Calculated properties

Hf₂PtSSe₅ (P3m1, trigonal), 4 GPa
functional: r2SCAN+rVV10
lattice constant a: 3.655 Å
lattice constant c: 16.68 Å
density: 8.420 g/cm³
mean distance to the nearest neighbour: 2.570 Å
mean distance from the Hf site to its 6 nearest neighbours: 2.638 Å

HfS₃ (P2₁/m, monoclinic), shear strain of +5.4% between the [100] and [010] directions
functional: r2SCAN+D3(BJ)
lowest optical phonon at the zone centre (negative if imaginary): 71.60 cm⁻¹

SnCoGe (F-43m, cubic)
functional: PBEsol
volume: 16.9 Å³/atom

Cu2YGaSe4 (I-42m)
functional: MACE-MPA-0+D3(BJ) (machine-learned potential)
volume: 23.5 Å³/atom

CoNi₃Mn₂ (P2/m, monoclinic), in the unit cell of CoNi₃Al₂
functional: r2SCAN
lowest optical phonon at the zone centre (negative if imaginary): 117.9 cm⁻¹

MgScCu₂ (Immm, orthorhombic)
functional: optB88-vdW
density of states within about 0.4 eV of the Fermi level: 0.661 states/eV per atom

Ga2AlB2N5 (Cm)
functional: MS-PBEl
volume: 8.9 Å³/atom

AlTaO4 (I41/a)
functional: GW (G0W0@r2SCAN)
theoretical smallest direct gap: 5.482 eV